Calculations on Ca3Ag2Sn2P4 (P-3m1) with rev-vdW-DF2 yield a DOS within ~0.4 eV of EF of 0.162 states/eV per atom.

Calculations on boron carbide (B13C2) with HISS yield a DOS within ~0.4 eV of EF of 0.171 states/eV per atom, an elastic modulus C11 of 564.9 GPa, an elastic modulus C12 of 124.0 GPa, an elastic modulus C13 of 75.25 GPa, an elastic modulus C33 of 495.9 GPa and an elastic modulus C44 of -3.57 GPa.

With vdW-DF-cx, we obtain for ReSn3S2Se6 (P3m1) (remark: doubtful: the average over energy may be far from the value at the Fermi level itself, and can even change the other way) a DOS within ~0.4 eV of EF of 0.310 states/eV per atom.

With OFR2, we obtain for Sr2CoIn2O6 (C2/m, No. 12) a DOS within ~0.4 eV of EF of 0.213 states/eV per atom, a spin polarization P close to the Fermi level of -71.49 % and a maximum spin magnetic moment on a single atom of 2.566 μ_B.

With r²SCAN, we obtain for Fe2Co2Ni5Au3 (Cm, No. 8) a DOS within ~0.4 eV of EF of 0.726 states/eV per atom, a spin polarization P close to the Fermi level of -61.43 % and a maximum spin magnetic moment on a single atom of 3.223 μ_B.

With GGA-PBEsol, we obtain for V3Se4 (P-1, No. 2) a DOS within ~0.4 eV of EF of 0.631 states/eV per atom and a maximum spin magnetic moment on a single atom of 1.565 μ_B.

With GGA-PBEsol, we obtain for FeCoSi (Pnma, No. 62) (P = 10 GPa) a DOS within ~0.4 eV of EF of 1.128 states/eV per atom, a spin polarization P close to the Fermi level of -13.49 % and a maximum spin magnetic moment on a single atom of 0.454 μ_B.

Calculations on SrPtSbAs (Pm, No. 6) with r²SCAN yield a DOS within ~0.4 eV of EF of 0.329 states/eV per atom.

Calculations on Si5C (P2/m) (-2.25% biaxial strain in the (001) plane) with LDA yield a DOS within ~0.4 eV of EF of 0.129 states/eV per atom.

Calculations on Ir3CuAl4 (I4/mmm, No. 139) (I4/mmm ordered phase, 42% dissimilar pairs) with vdW-DF-C09 yield a DOS within ~0.4 eV of EF of 0.277 states/eV per atom.

Calculations on Pt3Pb7 (Im-3m) with r²SCAN yield a DOS within ~0.4 eV of EF of 0.475 states/eV per atom.

With r²SCAN, we obtain for MnCo2Fe9 (P4/mmm) (remark: doubtful: it relaxed to a cell whose proportions differ from the given one's by over 8%) a DOS within ~0.4 eV of EF of 0.672 states/eV per atom, a spin polarization P close to the Fermi level of -55.90 %, an elastic modulus C11 of 98.09 GPa, an elastic modulus C12 of 232.1 GPa, an elastic modulus C13 of 100.6 GPa and an elastic modulus C33 of 255.4 GPa.

Calculations on HfTa2VS8 (P2/m, No. 10) with vdW-DF2 yield a DOS within ~0.4 eV of EF of 0.454 states/eV per atom, a spin polarization P close to the Fermi level of 32.71 % and a maximum spin magnetic moment on a single atom of 1.489 μ_B.

Calculations on Ta4Ru2NiAl9 (P4mm, No. 99) (-4.5% (001) biaxial strain) with r²SCAN yield a DOS within ~0.4 eV of EF of 0.560 states/eV per atom, an energy relative to the unstrained structure of 40.81 meV atom⁻¹ and a direction-averaged in-plane stress σip (positive for tension) of -10.66 GPa.

Calculations on Sc3CoRh2Pt6 (C2/m, No. 12) (-2.4% (001) biaxial strain) with GGA-PBEsol yield a DOS within ~0.4 eV of EF of 0.829 states/eV per atom, a spin polarization P close to the Fermi level of -15.53 %, a maximum spin magnetic moment on a single atom of 1.319 μ_B, an energy relative to the unstrained structure of 26.65 meV atom⁻¹ and a direction-averaged in-plane stress σip (positive for tension) of -12.63 GPa.

With GGA-PBEsol, we obtain for Rh3Co13 (Cmm2, No. 35) (under biaxial strain of +2% in the (010) plane, other dimensions fixed) a DOS within ~0.4 eV of EF of 1.152 states/eV per atom, a spin polarization P close to the Fermi level of -30.50 %, a maximum spin magnetic moment on a single atom of 1.693 μ_B and a direction-averaged in-plane stress σip (positive for tension) of 10.43 GPa.

Calculations on MgCd2Sc6Pb3 (C2/m, No. 12) with r2SCAN+SOC yield a DOS within ~0.4 eV of EF of 0.918 states/eV per atom.

With LDA, we obtain for CaAg2Se4 (I41/a, No. 88) (P = 1 GPa) a DOS within ~0.4 eV of EF of 0.338 states/eV per atom.

With GGA-PBEsol, we obtain for V5B6 (Cmmm, No. 65) (+1.2% (001) biaxial strain) a DOS within ~0.4 eV of EF of 0.382 states/eV per atom, an energy relative to the unstrained structure of 4.968 meV atom⁻¹ and a direction-averaged in-plane stress σip (positive for tension) of 7.698 GPa.

Calculations on ZrRhP (Pnma, No. 62) with optB86b-vdW yield a DOS within ~0.4 eV of EF of 0.274 states/eV per atom.

Calculations on LaTeO (Cmce, No. 64) (+1.5% (001) biaxial strain) with r²SCAN yield a DOS within ~0.4 eV of EF of 0.182 states/eV per atom, an energy relative to the unstrained structure of 3.965 meV atom⁻¹ and a direction-averaged in-plane stress σip (positive for tension) of 1.821 GPa.

Calculations on Zr2WReS8 (Pmm2, No. 25) with r2SCAN+rVV10 yield a DOS within ~0.4 eV of EF of 0.361 states/eV per atom.

Calculations on FePtCu (Imm2) (spins up-up-down) with MS-PBEl yield a DOS within ~0.4 eV of EF of 0.675 states/eV per atom, a spin polarization P close to the Fermi level of -10.29 %, a maximum spin magnetic moment on a single atom of 3.097 μ_B and an energy relative to the FM-initialized state of 145.1 meV per Fe atom.

With r²SCAN, we obtain for Ga2BNAs2 (P3m1) a DOS within ~0.4 eV of EF of 0.066 states/eV per atom.

With OFR2, we obtain for Au8Ag3 (C2/m) (+3% biaxial strain in the (001) plane) (remark: doubtful: the k-mesh, or the interpolation on it, may be too coarse) a DOS within ~0.4 eV of EF of 0.266 states/eV per atom.

With r2SCAN+SOC, we obtain for Ge10SiC (Cm, No. 8) (P = 1 GPa) a DOS within ~0.4 eV of EF of 0.079 states/eV per atom.

Calculations on HfTi2Cr2N5 (R3m, No. 160) (R3m ordered phase, 20% dissimilar pairs) with GGA-PBEsol yield a DOS within ~0.4 eV of EF of 0.474 states/eV per atom, a spin polarization P close to the Fermi level of 23.17 %, a maximum spin magnetic moment on a single atom of 2.167 μ_B and a total-energy difference E − E(ordered R-3m) of 25.80 meV atom⁻¹.

Calculations on W2O5 (C2/c, No. 15) (-3% (001) biaxial strain) with r²SCAN yield a DOS within ~0.4 eV of EF of 0.316 states/eV per atom, an energy relative to the unstrained structure of 23.43 meV atom⁻¹ and a direction-averaged in-plane stress σip (positive for tension) of -9.742 GPa.

Calculations on Zr4Ta2SiC4 (C2/m, No. 12) (P = 4 GPa) with optB88-vdW yield a DOS within ~0.4 eV of EF of 0.333 states/eV per atom.

With r²SCAN, we obtain for Zr3Au3Zn3Al2Ga (P-1) a DOS within ~0.4 eV of EF of 0.468 states/eV per atom.

Calculations on WNb3S7Te (Pm, No. 6) (under biaxial strain of +2.4% in the (001) plane, other dimensions fixed) with v2-sregTM yield a DOS within ~0.4 eV of EF of 0.578 states/eV per atom.

Calculations on Mn7In2O6 (C2/m) with r²SCAN yield a DOS within ~0.4 eV of EF of 0.376 states/eV per atom, a spin polarization P close to the Fermi level of 43.11 % and a maximum spin magnetic moment on a single atom of 4.054 μ_B.